Computed values

When GaAl3BP5 (space group R3m) (biaxial ε_∥ = +2%, (0001) plane) is calculated with vdW-DF-cx, the theoretical smallest direct gap is 0.828 eV.

When NbPO5 (space group P4/nmm) (+1.6% biaxial strain in the (100) plane, other dimensions held) is calculated with r2SCAN meta-GGA, the theoretical smallest direct gap is 3.895 eV.

We ran mBJ on Au2AsPO8 (space group C2) (ε_[010] = +2.4%, uniaxial) and found that its theoretical smallest direct gap is 2.958 eV.

When Ba2H3Br (space group P-3m1) is calculated with r2SCAN meta-GGA, the theoretical smallest direct gap is 3.064 eV.

When HgMoO4 (space group C2/c) (+0.8% uniaxial strain along [100]) is calculated with r2SCAN0, the theoretical smallest direct gap is 4.767 eV.

We ran Hartree-Fock on ordered LiNbSe1.5S0.5 (space group P3m1) (ε_[11-20] = -1.5%, uniaxial) and found that its theoretical smallest direct gap is 5.576 eV.

We ran r2SCAN meta-GGA on ordered Ga0.5Al0.5P0.5Sb0.5 (space group R3m) and found that its theoretical smallest direct gap is 0.861 eV.

When Sn6SiO8 (space group F-43m) (at a pressure of 5 GPa) is calculated with HISS, the theoretical smallest direct gap is 2.330 eV.

We ran DD-r2SCANH on Cs2PtI2Br2 (space group Pmm2) and found that its theoretical smallest direct gap is 4.335 eV.

When ordered Hf0.2Ti0.8S2 (space group C2/m) is calculated with HSE06 hybrid DFT, the theoretical smallest direct gap is 0.952 eV.

When ordered Ga0.75Al0.25P (space group P-4m2) (biaxial ε_∥ = +1.5%, (001) plane) is calculated with BEEF-vdW, the theoretical smallest direct gap is 1.591 eV.

We ran HSE06 hybrid DFT on Ca2Sc3GaTe8 (space group Pm) (on the lattice of Ca2Al3GaTe8) and found that its theoretical smallest direct gap is 1.893 eV.